PBE+D3(BJ) predicts that rhombohedral Al2TeSe (R3m, No. 160) has an atomic volume of 27 A^3/atom.
PET-OMAD-S (machine-learned potential) gives Be4SeTe3 (P-4m2) an elastic stiffness c44 of 52.51 GPa, a Poisson's ratio (Voigt–Reuss–Hill average) of 0.229, a polycrystalline longitudinal elastic wave velocity v_l of 4.880 km/s, a transverse elastic wave velocity in the polycrystal of 2.895 km/s and a θ_D^el of 347.4 K.
MACE-MPA-0+D3(BJ) (machine-learned potential) gives Zr3HfO8 (Amm2) (+1.5% biaxial strain in the (001) plane, other dimensions held) an E(ε) − E(0) of 8.901 meV per atom and a direction-averaged in-plane stress σ_ip (positive for tension) of 8.055 GPa.
DFT-PBEsol gives trigonal Pb3SiGe4 (P3m1, No. 156) (+1.5% uniaxial strain along [1-100], other dimensions held) a density of states N(E) averaged over approximately E_F ± 0.2 eV of 0.157 states/eV per atom, an E(ε) − E(0) of 1.555 meV per atom and an applied uniaxial stress (σ > 0 for tension) of 1.156 GPa.
DFT-PBEsol predicts that tetragonal NiAlLa2O6 (P4/mmm, No. 123) (on the lattice of La2TiNiO6) (remark: doubtful) has a density of states N(E) averaged over approximately E_F ± 0.2 eV of 0.106 states/eV per atom, a degree of spin polarisation around E_F of 0.63 % and a maximum site-projected spin moment of 0.175 Bohr magnetons.
r²SCAN+D3(BJ)-ATM gives triclinic Be4Se3S5 (P1, No. 1) a conduction-band effective mass of 0.41 m_e.
PET-OMat-S (machine-learned potential) predicts that monoclinic SnGe2Si (Cm, No. 8) (+3% uniaxial strain along [100]) has an atomic volume of 26 A^3/atom.
GLLB-SC gives orthorhombic HfGeO4 (Pmmm, No. 47) (at 5 GPa) a calculated lowest direct band-gap energy E_dir of 3.488 eV.